Simulation summary

DFT (r2SCAN) gives the (10-1) surface plane of K2AuHg (space group P21/m, #11) a γ_surf of 0.16 J m⁻².

DFT (r2SCAN) predicts that Y2C2S (space group C2/c, #15) has a V/N of 17.2 A^3/atom.

r2SCAN+rVV10 gives RbZnAuS2 (space group Cmme, #67) an E_form of -0.89 eV atom⁻¹.

DFT (r2SCAN) gives the (001) surface plane of α-PdBi2 a workfunction of 4.17 eV.

BEEF-vdW, on RPBE's structures predicts that the (0001) surface plane of Mn4FeSi3 (space group P-31m, #162) has an E_ads(O) from BEEF-vdW of -0.59 eV.

DFT (r2SCAN) gives the (001) surface plane of Dy2RhAl4Si2 (space group I4/mmm, #139) a γ_surf of 1.10 J m⁻².

DFT (r2SCAN) predicts that the (301) surface plane of Dy2InGe2 (space group P4/mbm, #127) has a γ_surf of 0.97 J m⁻².

r2SCAN+rVV10 gives the (001) surface plane of YAu3(NO2)4(NO3)16 (space group P-1, #2) a γ_surf of 0.23 J m⁻².

DFT (r2SCAN) predicts that NbCo5 (space group F-43m) has an E_form of 0.01 eV atom⁻¹.

DD-RSH-CAM with spin-orbit coupling predicts that In4SeS5 (space group Imma) has a calculated lowest direct band-to-band transition energy minus band gap in DD-RSH-CAM of 0.08 eV.

DD-r2SCANH with spin-orbit coupling predicts that Cu2ZnSiTe3S (space group Cm, #8) has a DD-r²SCANH E_g(min. direct) − E_g(fundamental) of 0.12 eV.

DFT (r2SCAN) gives Ir as a dilute alloying solute in hexagonal TaSi2 a solution energy of Ir of -0.02 eV, an iridium solution energy E_sol at saturation of 1.75 eV and an Ir impurity relaxation volume Ω_rel of -4.2 Å3.

DFT (r2SCAN) predicts that the (100) surface plane of zinc-blende MgTe has a γ_surf of 0.55 J m⁻².

DFT (r2SCAN) predicts that CuTi15S32 (space group Cm, #8) (remark: the magnetic order is undecided) has a magnetic moment per atom of 0.02 μ_B/atom.

DFT (r2SCAN) predicts that the (310) surface plane of Sc3Cu3Sb4 (space group I-43d, #220) has an ionization energy of 4.46 eV.

DFT (r2SCAN) predicts that the (010) surface plane of AgHf14ZrO32 (space group P1, #1) has a γ_surf of 1.47 J m⁻².